Simulation summary

Q: What does r²SCAN ΔSCF on r²SCAN+rVV10 geometries give for a surface Cu atom (bonded to 8 Cu, and to Ti of the adsorbate; level with the adsorbate-free surface's top heavy atom; one of 3 alike) beside the adsorbed product of the step Ti(NMe2)4 → Ti(NMe2)3* + NMe2* on bare (100)-oriented copper surface (coverage = 0.99/nm2) (remark: its lab check passed, but had no case like this; the product may have lower forms)?
A: The Cu 2p3/2 binding energy (referenced to the Fermi level, calibrated to one measured line) is 932.68 eV, the binding energy offset of the copper 2p3/2 photoemission peak from the substrate's own peak is -0.13 eV, the Cu 2p3/2 BE shift from the substrate line (initial-state part only) is -0.25 eV and the relaxation contribution to the Cu 2p3/2 chemical shift with respect to the substrate peak is 0.12 eV.

Q: What does ωB97M-V/SMD//B3LYP-D4 give for the second intermediate in the aqueous cleavage of the Zn-O bond of Zn(OH)(H2O)2-OGa(OH)2(H2O) (a cluster model of an oxide of In, Ga, Zn or Sn, such as IGZO or ITO) by oxalic acid (3 further explicit waters, etchant at 1 mol/L, a path on which the metal first binds the new group; at this point: with the bond whole and a new group other than water on the metal)?
A: The WBI of the Zn–O bond to the leaving group is 0.12.

Task: estimate the PBEsol ΔSCF on r²SCAN geometries result for a Ta atom (bonded to 4 O at 1.88 to 2.01 Å and 1 N at 2.15 Å; 2.3 Å into the amorphous Ta2O5 from the electrode's outer plane) in a stack of TiN(001)/a-Ta₂O₅/TiN(001) stack (remark: atoms' shifts narrowly missed their lab check; one small model of the interface; a final state screened by an electron from the metal, up to 1 eV under the poorly screened one; the oxide's binding energies are probably too high).
Answer: Ta 4f BE shift vs. TaF₅(g) (solid from EF, gas from E_vac) -10.31 eV

Task: estimate the rev-vdW-DF2//r²SCAN+rVV10 result for initially clean InP(110) after adsorption of 1.4 N atoms per nm² (cell area 1.47 nm²) (remark: a rebuilt layer, which a real surface needn't reach; r2SCAN+rVV10 missed its lab check on level shifts; this coverage is unstable against its neighbours, or a lower structure was missed).
Answer: E_vac(modified) − E_vac(unmodified), each relative to the potential deep in the slab 0.29 eV

Q: What does hybrid DFT (HSE06) give for interstitial P in ZrSiO4 (I41/amd)?
A: The dNN(P–O) at q = +3 is 1.59 Å, the dNN(P–O) at q = +1 is 1.74 Å, the dNN(P–O) at q = -1 is 1.88 Å and the dNN(P–Si) at q = -3 is 2.15 Å.

Q: What does r²SCAN+rVV10 give for a gain peak (mostly the symmetric C-H stretch of CH3 bonded to In) in the infrared difference spectrum (after less before, reacting groups only, field normal to the surface, 20 cm-1 line width) of the step InMe3 → InMe2* + Me* on bare Ru(0001) (1.0 nm² cell) (remark: such values missed their lab check in r2SCAN+rVV10; the product may have lower forms)?
A: The vibrational frequency in the harmonic approximation is 3014 1/cm.

Task: estimate the r²SCAN+rVV10 result for a lone Cl atom on unsupported graphene having a 21.8° tilt boundary of pentagon-heptagon defects (at its landing spot on the sheet).
Answer: distance d from the membrane midplane 2.33 Å, atoms-in-molecules (Bader) charge of the chlorine atom -0.35 e, local magnetic moment of Cl (PAW sphere) 0.00 μ_B, minimum interatomic distance d_min between guest chlorine and the sheet's carbon 2.03 Å, maximum atomic displacement in the sheet 0.63 Å and total magnetic moment μ_tot (spin contribution) 0.00 μ_B

Task: estimate the DFT (r2SCAN) result for C migration by the vacancy mechanism in alpha-quartz GeO2 (P3121) (path: the lowest for long-range travel along one line, on O's site, paired with a vacancy of O, charge -2) (remark: a rival form or path lies close; not checked against measurements).
Answer: migration volume (positive if pressure raises the barrier) 12.0 Å^3, dE_m/dε for in-plane biaxial strain, (001) plane (ε > 0 in tension) -81 meV/%, minimum strain derivative of the migration barrier over orientations, uniaxial stress along [100] (tensile strain positive) -99 meV/% and largest (most positive) strain coefficient of the migration energy among orientations, under uniaxial tension along [100] 31 meV/%

Task: estimate the HSE06 on r²SCAN geometries result for an O atom (neighbours Ga at 1.82 Å (which has 4 O), Ga at 1.87 Å (4 O), In at 2.24 Å (6 O); 2.72 Å from the defect) at an O vacancy holding one H (charge +1; as H on metal; the missing O was bonded to 2 Ga and 1 Zn; nearest metals Ga at 1.6 Å, Zn at 2.6 Å, Ga at 2.7 Å, Ga at 2.9 Å and Ga at 3.1 Å) in a-InGaZnO (In:Ga:Zn = 1:2:1) (remark: such values missed their lab check; a learned potential made the glass).
Answer: ¹⁷O quadrupolar coupling constant C_Q 5.56 MHz and quadrupolar asymmetry parameter ηQ 0.48

Task: estimate the DD-PBE0 on HSE06 geometries result for a N substitutional on O adjacent to a Hf substitutional on Zr in monoclinic ZrO₂ (P2₁/c, monoclinic) (charge 0, spin 1/2, on the O site with 3 Zr at a mean 2.09 Å, about C1 symmetry, nucleus: N with 1 Hf at 2.11 Å and 2 Zr at 2.12 to 2.20 Å, part of the defect and with the most spin) (remark: this charge is never the stable one).
Answer: ¹⁴N isotropic hyperfine coupling constant 15.0 MHz, nitrogen-14 anisotropic hyperfine parameter (A∥ − a)/2 35.8 MHz, ¹⁴N NQCC 6.57 MHz and net unpaired spin inside the atomic Voronoi polyhedron 0.841 electrons

Q: What does hybrid DFT (HSE06) give for a Nb substitutional on Si in HfSiO₄ (I4₁/amd, tetragonal) (remark: this method missed its lab check on levels)?
A: The full width at half maximum of the emission band at room temperature for hole capture at charge 0 is 0.77 eV.

Task: estimate the HSE06 on r²SCAN+rVV10 geometries result for polar orthorhombic Hf₀.₇₅Zr₀.₂₅O₂ (space group 29) with cation-site Ca at 3.12% and compensating O vacancies on 1.56% of the O sublattice (zero external stress, one special quasi-random Hf₂₃Zr₈CaO₆₃ cell, domain-wall-free switching with interchange of the spacer and polar layers) (remark: not checked against measurements; may be too low, as this method's own top may lie elsewhere; another path to the same state is lower).
Answer: polarization reversal barrier 56.5 meV per formula unit

Task: estimate the optB88-vdW//rev-vdW-DF2 result for RuH₂(PF₃)₄(ads) on RuAl(100) with Al termination and a precoverage of 14.9 Al/nm² (A = 1.61 nm²) (remark: the same calculation in rev-vdW-DF2 missed its lab check on clean surfaces; an adsorbed state may be short-lived; the layer is metastable).
Answer: change in adsorbate binding energy from the clean surface (positive = weakened, negative = strengthened) -0.01 eV

Q: What does RPBE on r²SCAN geometries give for a Mn substitutional on Ti in TiB₂ (P6/mmm, hexagonal) (remark: not checked against measurements; may not be converged with the cell's size)?
A: The solution energy of Mn relative to bulk Mn and bulk Ti is 2.89 eV.

Task: estimate the PW6B95-D3(BJ)//ωB97X-D3(BJ) result for the gas-phase ligand exchange Ir(acac)(cod) + SiH(CH3)3 → IrH(cod) + Si(CH3)3(OC(CH3)(CHC(CH3)(O))) (acac: acetylacetonate, cod: 1,5-cyclooctadiene) (remark: not checked against measurements).
Answer: ΔH of reaction at 298 K 139.2 kJ/mol

Task: estimate the hybrid DFT (HSE06) result for N_O near the Al₂O₃/Al₀.₂₅Ga₀.₇₅N(0001) interface (1.0 Å into the amorphous Al2O3 from interface 1, the Ga face, (0001), of Al0.25Ga0.75N against Al2O3, at a site bonded to 2 Al + 1 Ga, Fermi level at the VBM of Al0.25Ga0.75N, against N2 molecules and O2 molecules) (remark: one site in one model; includes a wider rearrangement of the stack; not converged with the cell's size; not checked against measurements).
Answer: E_f (q = +4) 1.20 eV and E_f (q = +2) 2.32 eV

Task: estimate the DFT (PBEsol) result for in-plane migration of the substitutional Ru plus Al-site vacancy pair along the Σ3 (112)[11̄0] symmetric tilt boundary of RhAl with the CsCl structure (remark: not checked against measurements; the defect's lowest form includes an antisite, and might come apart; a path might leave an antisite behind).
Answer: barrier height for diffusive migration along [11̄0] 2.57 eV

Task: estimate the DFT (r2SCAN) result for a Ga atom (bonded to 4 O; 2.85 Å from the defect) at an O vacancy holding one H (charge -1; as H on metal; the missing O was bonded to 3 Ga; nearest metals Ga at 1.4 Å, Ga at 1.5 Å, Ga at 2.6 Å, Ga at 2.8 Å and Ga at 3.4 Å) in amorphous form of Ga₂O₃ (remark: such values missed their lab check; a learned potential made the glass; the structure isn't a minimum in HSE06; metals trap two of the electrons; the sign means little, as η is near 1).
Answer: quadrupole interaction constant C_Q of the ⁷¹Ga nucleus -11.3 MHz and quadrupolar asymmetry parameter ηQ 0.97

Q: What does rev-vdW-DF2 give for the band of the wag of SiH2 bonded to two Ge (one mode per cell) at the reacting site before the step SiH2* → SiH* + H* (bridging neighbouring atoms of two dimers in one row (Ge and Ge)) on otherwise clean Si(001)-2×1 with a top layer of Ge (simulation cell of 2.4 nm²)?
A: The vibrational frequency in the harmonic approximation is 598 1/cm.

Task: estimate the ωB97M-V/SMD//B3LYP-D4 result for the first transition state in the aqueous cleavage of the Si-Si bond of Si(OH)2-Si on an edge of a ten-atom cage cut from silicon and capped with H, as on a (100) face (a cluster model of silicon) by OH⁻ with N(CH3)4⁺ (3 further explicit waters, etchant at 1 mol/L, its parts already together, associative path; at this point: Si-O forms).
Answer: Si(central)–Si(leaving) Wiberg index 0.88, central Si atomic charge (IAO) 1.17 e, net atomic charge of the leaving Si from IAO population analysis -0.04 e and Wiberg bond order of the Si–O bond being formed 0.19

Q: What does RPBE//rev-vdW-DF2 give for SiH₄* → SiH₃* + H* on Co/Si-terminated CoSi₂(110) (remark: it probably has a faster way to split; no saddle, as the path falls straight to the products; a reactant or product has no intact minimum)?
A: The maximum energy along the proposed reaction path, relative to the gas-phase reactant is 0.09 eV.

Task: estimate the rev-vdW-DF2 result for a supported Co_2 cluster on bare α-MoO₃(010) (lowest-lying isomer found, unreacted with the support) (remark: the same calculation in r2SCAN+rVV10 missed its lab check; an atom lies within the surface; may include a change of the surface itself; includes the cost of raising sunken adatoms to the surface; a cluster changed between flat and heaped in this method; the flat form isn't level).
Answer: −E_form per atom of the adsorbed cluster, relative to isolated adatoms (positive = stable) -0.46 eV and reaction energy for cluster(N) → cluster(N−1) + isolated adatom, all adsorbed -0.93 eV

Task: estimate the DFT (r2SCAN) result for an O atom (bonded to 1 In and 2 Ga; 2.85 Å from the defect) at an O vacancy holding two H (charge 0; as two H on metals; the missing O was bonded to 1 In, 1 Ga and 1 Zn; nearest metals Ga at 1.7 Å, Zn at 2.1 Å, In at 2.3 Å, Ga at 3.3 Å and Ga at 3.7 Å) in a-InGaZnO (In:Ga:Zn = 1:4:1) (remark: not checked against measurements; a learned potential made the glass; with the core hole its sign may differ).
Answer: initial-state O 1s core-level binding energy shift relative to the O average in the defect-free film 0.04 eV and initial-state O 1s core-level shift (CLS) from the same atom's binding energy in the pristine structure 0.27 eV

Q: What does ωB97X-D3(BJ) give for the reactant complex of the gas-phase protolysis Ta(NH2)3F2 + NH3 → Ta(NH2)4F + HF (singlet)?
A: The distance between the Ta and F atoms whose bond is broken in the reaction is 1.94 Å, the Mayer bond order for the tantalum–fluorine bond that undergoes cleavage in the reaction is 0.89, the distance between the H and N atoms whose bond is broken in the reaction is 1.02 Å, the Mayer bond order for the hydrogen–nitrogen bond that undergoes cleavage in the reaction is 0.96, the Ta–N distance (bond formed in the reaction) is 2.37 Å and the MBO of the Ta–N bond that forms in the reaction is 0.36.

Task: estimate the ωB97M-V/SMD//B3LYP-D4 result for the breaking of the Si-N bond by H₂PO₄⁻(aq) in SiN_x modeled as the cluster Si(NH₂)(OH)₂-NHSiH₃ (3 added explicit waters, c(etchant) = 1 mol/L, along the associative path) (remark: this method missed its lab check; probably overstates the barrier, as another protonated group would leave first; ωB97M-V's Si-N barriers are far below those from measured etch rates).
Answer: largest free energy barrier at 25 °C measured from the reactants or any preceding minimum 39.0 kJ/mol and log10 of the Eyring rate constant per bond (s⁻¹) at 25 °C and 1 M etchant 6.0

Q: What does HISS give for O interstitial near the amorphous ZrO₂/amorphous Al₂O₃ interface (in amorphous Al₂O₃, 1.5 Å from interface 1, coordinated by 1 Al and 3 Zr in charge state +2 and by 3 Al and 1 Zr in charge state -2) (remark: one site in one model; the defect moves or rebonds away from this site; its depth differs with its charge; the same calculation in HSE06 missed its lab check)?
A: The thermodynamic charge-state transition energy (+2/0) measured from the valence band top of amorphous ZrO₂ is 1.54 eV.

Q: What does r²SCAN on HSE06 geometries give for Be on In's site in bixbyite In2O3 (Ia-3) (charge +1, spin 1, on the In site with 6 O at a mean 2.19 Å, about C1 symmetry, nucleus: In with 6 O at 2.11 to 2.20 Å, 2.17 Å from the atom with the most spin) (remark: a lower, rearranged state exists)?
A: The ¹¹⁵In nuclear quadrupole coupling constant is -139 MHz and the net unpaired spin inside the atomic Voronoi polyhedron is -0.009 electrons.

Q: What does r²SCAN+rVV10 give for the band of the bend of OH bonded to Si (mixed with the Si-O stretch of OH bonded to Si; motion of the slab's own bonds; the highest in wavenumber of 3 such; one mode per cell) at the reacting site after the step Ta-O-H* + HfCl4 → Ta-O-HfCl3* + HCl (earlier: TaCl5 binds at O-H and loses Cl as HCl, then H2O replaces the grafted group's Cl with OH, releasing HCl (four times)) on alpha-cristobalite SiO₂ (101) surface carrying 4.9 × 10¹⁴ single silanols/cm² (simulation cell of 1.6 nm²) (remark: not checked against measurements; the product may have lower forms)?
A: The IR band intensity per simulation cell (electric field along the surface normal) is 4.6 km/mol.

Task: estimate the LAK on r²SCAN geometries result for an O atom (bonded to 3 In; to 4 In without the defect; 2.71 Å from the defect) at an O vacancy (charge 0; the missing O was bonded to 2 In and 1 Zn; nearest metals Zn at 1.7 Å, In at 2.1 Å, In at 2.5 Å, Zn at 2.7 Å and In at 3.0 Å) in indium zinc oxide (amorphous, 5 In per 1 Zn) (remark: such values missed their lab check; a learned potential made the glass; it may ionize in a larger cell).
Answer: ¹⁷O quadrupolar coupling constant C_Q 3.56 MHz

Q: What does hybrid DFT (HSE06) give for C on Bi's site in BiSbTe3 (P2/m) (an ordered alloy) (remark: an unsure finite-size correction; spin-orbit coupling matters here, and is left out; a charge may not be stable; this method missed its lab check)?
A: The (+/0) charge transition level above the VBM is 0.31 eV, the (+/0) charge transition level below the CBM is 0.33 eV, the (0/-) charge transition level above the VBM is 0.53 eV and the (0/-) charge transition level below the CBM is 0.10 eV.

Task: estimate the harmonic transition-state theory on rev-vdW-DF2 result for the reaction SiCl4* → SiCl3* + Cl* on Si-terminated MnP-type RhSi(011) (axes b < a < c) precovered with 3.8 CH2CHCH2 per nm² (A = 1.58 nm²) (remark: this method missed its lab check on clean surfaces' barriers; the layer rearranges into a lower form than its reference; counts from the reactant's rearranged layer; the top may be too high, as its layer is in a higher form than the reactant's; the barrier may be too low, as DFT didn't follow the whole path; may be too fast, as any rise to the separated fragments isn't counted).
Answer: log10 of the forward rate constant in s⁻¹ at 200 °C -7.7, log10 of the forward rate constant in s⁻¹ at 300 °C -4.0 and log10 of the forward rate constant in s⁻¹ at 400 °C -1.3

Task: estimate the binary-encounter-Bethe (BEB) theory on G0W0 levels//ωB97X-D3(BJ) result for gaseous YCl3(NCMe) (name: (acetonitrile)trichloroyttrium) (remark: not checked against measurements).
Answer: Maxwellian EII rate coefficient at kT_e = 2 eV 5.5e-16 m³/s, Maxwellian EII rate coefficient at kT_e = 3 eV 4.8e-15 m³/s, Maxwellian EII rate coefficient at kT_e = 5 eV 3.2e-14 m³/s and Maxwellian EII rate coefficient at kT_e = 10 eV 1.6e-13 m³/s